First-principles data

DD-RSH-CAM run on tungstia in P2₁/c, point defect Y(W) (remark: this charge state isn't settled) finished: nearest-neighbour Y–O distance, charge state -1 = 2.10 angstrom, off-center distance of the Y dopant, charge state -1 = 0.18 angstrom, nearest-neighbour Y–O distance, charge state -3 = 2.11 angstrom, off-center distance of the Y dopant, charge state -3 = 0.10 angstrom
DD-RSH-CAM run on A-type lanthanum sesquioxide, point defect Y(La) (remark: this charge state isn't settled) finished: nearest-neighbour Y–O distance, charge state +2 = 2.17 angstrom, off-center distance of the Y dopant, charge state +2 = 0.34 angstrom, nearest-neighbour Y–O distance, charge state 0 = 2.23 angstrom, off-center distance of the Y dopant, charge state 0 = 0.11 angstrom, nearest-neighbour Y–O distance, charge state -2 = 2.18 angstrom, off-center distance of the Y dopant, charge state -2 = 0.11 angstrom
DD-RSH-CAM run on zinc monoxide, point defect Y(Zn) finished: nearest-neighbour Y–O distance, charge state +1 = 2.10 angstrom, off-center distance of the Y dopant, charge state +1 = 0.05 angstrom
DFT (r2SCAN) run on IGZO in R3m, point defect Y(Ga) finished: nearest-neighbour Y–O distance, charge state 0 = 2.12 angstrom, off-center distance of the Y dopant, charge state 0 = 0.05 angstrom
hybrid DFT (HSE06) run on dysprosium sesquioxide in Ia3̄, point defect Y(Dy), site 8a, first coordination shell 6 × O, average site–O distance 2.28 Å (remark: this charge state isn't settled) finished: nearest-neighbour Y–O distance, charge state +2 = 2.14 angstrom, off-center distance of the Y dopant, charge state +2 = 0.33 angstrom, nearest-neighbour Y–O distance, charge state 0 = 2.26 angstrom, off-center distance of the Y dopant, charge state 0 = 0.00 angstrom
DFT (r2SCAN) run on ceria (ceric oxide), point defect Y(Ce) finished: nearest-neighbour Y–O distance, charge state +2 = 2.20 angstrom, off-center distance of the Y dopant, charge state +2 = 0.36 angstrom
DD-RSH-CAM run on tetragonal lead(II) titanate, point defect Y(Ti) (remark: this charge state isn't settled) finished: nearest-neighbour Y–O distance, charge state +1 = 2.15 angstrom, off-center distance of the Y dopant, charge state +1 = 0.07 angstrom, nearest-neighbour Y–O distance, charge state 0 = 2.17 angstrom, off-center distance of the Y dopant, charge state 0 = 0.02 angstrom, nearest-neighbour Y–O distance, charge state -1 = 2.10 angstrom, off-center distance of the Y dopant, charge state -1 = 0.10 angstrom